compound & symmetry & system & functional & remark & result \\
\hline
4H-silicon carbide & P63mc & vacancy–silicon defect pair (V_C–Si_C), both on k sites of C, spin moment 1 μB in charge state -1 and 0 μB in charge state -2 & r2SCAN & the same atoms are lower as another defect; it has rearranged away from the named sites; one vibration describes it poorly; such values missed their lab check & electron–phonon coupling strength (Huang–Rhys factor) in charge state -1, from the geometry of charge state -2 10; energy of the effective phonon mode at charge -1, 1D configuration coordinate for the -1/-2 transition 38 meV; electron–phonon coupling strength (Huang–Rhys factor) in charge state -2, from the geometry of charge state -1 22; energy of the effective phonon mode at charge -2, 1D configuration coordinate for the -1/-2 transition 30 meV \\
low quartz (silica) & - & vacancy–zirconium defect pair (V_Si–Zr_Si), net spin moment: 0 μB for charge 0, 1 μB for charge -1 & HSE06 & a lower electronic state was found; one vibration describes it poorly; such values missed their lab check & electron–phonon coupling strength (Huang–Rhys factor) in charge state 0, from the geometry of charge state -1 67; energy of the effective phonon mode at charge 0, 1D configuration coordinate for the 0/-1 transition 35 meV; electron–phonon coupling strength (Huang–Rhys factor) in charge state -1, from the geometry of charge state 0 180; energy of the effective phonon mode at charge -1, 1D configuration coordinate for the 0/-1 transition 26 meV \\
beta-gallium(III) oxide & C2/m & vacancy–titanium defect pair (V_O–Ti_Ga), Ga site with 6 O neighbours at a mean 2.00 Å and O site with 4 Ga neighbours at a mean 2.01 Å, magnetic moment 1 μ_B at q = +2 and 0 μ_B at q = +1, metastable configuration at q = +1 & HISS & one charge is never the lowest (negative U); it has rearranged away from the named sites; the pair isn't bound at some charges; one vibration describes it poorly; such values missed their lab check & electron–phonon coupling strength (Huang–Rhys factor) in charge state +2, from the geometry of charge state +1 59; energy of the effective phonon mode at charge +2, 1D configuration coordinate for the +2/+1 transition 30 meV; energy of the effective phonon mode at charge +1, 1D configuration coordinate for the +2/+1 transition 27 meV \\
monoclinic hafnia & P21/c & vacancy–carbon defect pair (V_O–C_O), O sites with 4 Hf ligands, mean bond length 2.20 Å, and 3 Hf ligands, mean bond length 2.08 Å, net spin moment 0 μB when the charge is +2 and 1 μB when it is +1, metastable geometry at charge +1 & r2SCAN & it has rearranged away from the named sites; one charge is never the lowest (negative U); one vibration describes it poorly; from an extrapolated curve; such values missed their lab check & electron–phonon coupling strength (Huang–Rhys factor) in charge state +1, from the geometry of charge state +2 35 \\
rhombohedral LAO & R-3c & aluminum-site vacancy (V_Al), net spin moment: 0 μB for charge -1, 1 μB for charge -2 & HISS & one charge is never the lowest (negative U); one vibration describes it poorly; from an extrapolated curve; such values missed their lab check & electron–phonon coupling strength (Huang–Rhys factor) in charge state -1, from the geometry of charge state -2 32; electron–phonon coupling strength (Huang–Rhys factor) in charge state -2, from the geometry of charge state -1 130 \\
bixbyite scandia & - & scandium-site vacancy (V_Sc), Sc sublattice position coordinated by 6 O atoms, mean separation 2.12 Å, total spin magnetization 0 μB (charge state -1), 1 μB (charge state -2), metastable state of the -2 defect & r2SCAN & one charge is never the lowest (negative U); one vibration describes it poorly; from an extrapolated curve; such values missed their lab check & electron–phonon coupling strength (Huang–Rhys factor) in charge state -1, from the geometry of charge state -2 13 \\
zinc oxide & - & tellurium substitutional on oxygen (Te_O), net spin moment: 0 μB for charge +6, 1 μB for charge +5 & DD-r2SCAN & the same atoms are lower as another defect; it has rearranged away from the named sites; one charge is never the lowest (negative U); an unsure charge correction; one vibration describes it poorly; such values missed their lab check & electron–phonon coupling strength (Huang–Rhys factor) in charge state +6, from the geometry of charge state +5 120; energy of the effective phonon mode at charge +6, 1D configuration coordinate for the +6/+5 transition 19 meV; energy of the effective phonon mode at charge +5, 1D configuration coordinate for the +6/+5 transition 20 meV \\
beta-silicon nitride & - & titanium–magnesium defect pair (Ti_Si–Mg_Si), spin magnetic moments of 0 and 1 μB in charge states 0 and -1, respectively, metastable in charge state -1 & HISS & one vibration describes it poorly; from an extrapolated curve; such values missed their lab check & electron–phonon coupling strength (Huang–Rhys factor) in charge state 0, from the geometry of charge state -1 23 \\
gallium nitride & - & phosphorus–calcium defect pair (P_N–Ca_Ga), spin magnetic moments of 0 and 1 μB in charge states +3 and +2, respectively, metastable in charge state +2 & HSE06 & it has rearranged away from the named sites; one charge is never the lowest (negative U); the same atoms are lower as another defect; a lower electronic state was found; one vibration describes it poorly; such values missed their lab check & electron–phonon coupling strength (Huang–Rhys factor) in charge state +3, from the geometry of charge state +2 37; energy of the effective phonon mode at charge +3, 1D configuration coordinate for the +3/+2 transition 42 meV; electron–phonon coupling strength (Huang–Rhys factor) in charge state +2, from the geometry of charge state +3 54; energy of the effective phonon mode at charge +2, 1D configuration coordinate for the +3/+2 transition 36 meV \\
gallium arsenide & - & vacancy–silicon defect pair (V_Ga–Si_As), net spin moment: 0 μB for charge 0, 1 μB for charge -1 & r2SCAN & it has rearranged away from the named sites; the same atoms are lower as another defect; one charge is never the lowest (negative U); one vibration describes it poorly; from an extrapolated curve; such values missed their lab check & electron–phonon coupling strength (Huang–Rhys factor) in charge state 0, from the geometry of charge state -1 18 \\